Formula, Symmetry, Case, Theory, Result
monoclinic C6 Ti5 Zr1, C2/m, "neutral vacant Ti site (VTi) (site 2 of 3), calculated in a cell of 36 atoms", MVS, density of states within about 0.4 eV of the Fermi energy 0.233 states/eV per atom
hcp titanium, -, "substitutional Ga (GaTi), substituted fraction x = 1/36", r2SCAN+SOC, density of states within about 0.4 eV of the Fermi energy 1.107 states/eV per atom
rhombohedral Ba4 Hf1 O12 Ru3, R3̄m, -, DFT (PBEsol), density of states within about 0.4 eV of the Fermi energy 0.444 states/eV per atom; spin polarisation of the electronic states near the Fermi level -22.37 %; highest spin moment of any atom 0.878 μ_B
monoclinic Hf1 Se1 Te7 Zr3, Pm, "neutral vacant Te site (VTe) (site 5 of 7), calculated in a cell of 24 atoms", rVV10, density of states within about 0.4 eV of the Fermi energy 0.486 states/eV per atom
hexagonal Ba1 In9 Ir2, P6/mmm, "Ru substituting for Ir (RuIr), substituted fraction x = 1/4", DFT (r2SCAN), density of states within about 0.4 eV of the Fermi energy 0.213 states/eV per atom
tetragonal In1 Mn1 Pd6, P4/mmm, "neutral Pd antisite on the In site (PdIn), calculated in a cell of 32 atoms", optB86b-vdW, density of states within about 0.4 eV of the Fermi energy 0.964 states/eV per atom; spin polarisation of the electronic states near the Fermi level 0.84 %; total spin magnetic moment of the cell 18.3 μ_B; highest spin moment of any atom 3.850 μ_B
Sr2ScZrO6, C2/m, "F substituting for O (3-fold site), 1 in 18", DFT (r2SCAN), density of states within about 0.4 eV of the Fermi energy 0.714 states/eV per atom
tetragonal Ni3 Ta2, P4/nmm, "vanadium substituting for Ta (10-fold site), substituted fraction x = 1/16", HISS, density of states within about 0.4 eV of the Fermi energy 0.301 states/eV per atom